Formula & Symmetry & System & Method & Energy relative to the R3m structure [meV/atom] \\
\hline
4H-silicon carbide & P6₃mc & initial space group P63mc, form 1 & GFN1-xTB (tight binding) & 5.70 \\